First-principles data

Compound  Symmetry  System  Method  Remark  Result
V4MoMn5  P4/mmm  (101) surface, 11.2 Å film  PBEsol  doubtful: the cell isn't fully relaxed  DOS within ~0.2 eV of E$_F$ 0.784 states/eV per atom
Li5Tl2  R-3m  -  LDA  -  DOS within ~0.4 eV of E$_F$ 0.355 states/eV per atom
Lu$_3$InO$_6$  R$\bar{3}$  -  MACE-MPA-0 (machine-learned potential)  -  volume per atom 13.9 A^3/atom
Zn$_{25}$Fe$_2$Se$_{27}$  R3m  widely separated impurity pair  PBEsol  -  net spin magnetization integrated over the cell 8 μB; highest spin moment of any atom 3.204 μB